Calculated properties

Within r2SCAN+rVV10, a bismuth-for-sulfur substitution in ordered GeSe₀.₂₅S₀.₇₅ (P-1) (ordered alloy, Wyckoff position 2i, coordinated by 3 Ge at an average distance of 2.43 Å) is found to have a distance from the Bi atom to its nearest neighbour, Ge (charge 0) of 2.74 Å, a displacement of the Bi atom from the lattice site (charge 0) of 0.18 Å, a distance from the Bi atom to its nearest neighbour, Ge (charge -1) of 2.74 Å and a displacement of the Bi atom from the lattice site (charge -1) of 0.30 Å.